DFT results

a-SiO2 with OH coverage of 4.1 nm⁻², surface O atom (bonded to Si, and to Si of the adsorbate; 0.4 Å below the adsorbate-free surface's top heavy atom) beside the adsorbed product of the step O-H* + SiH(NMe2)3 → O-SiH(NMe2)2* + HNMe2, coverage 0.69 × 10¹⁴ cm⁻² | r²SCAN+rVV10 (remark: one small patch, and a learned potential made the glass; the surface is metastable, as it has a lower form; the product may have lower forms) | bond length d(O-Si): 1.61 Å | r(O_surf–Si_ads): 1.64 Å